DFT-LDA run on Ba4Y2ScInSe10 (Cm) (remark: doubtful: it includes the strain energy of another functional's geometry) finished: ΔE_mix vs. Cmc21 Ba2YInSe5 and Cmc21 Ba2YScSe5 = 3.555 meV atom⁻¹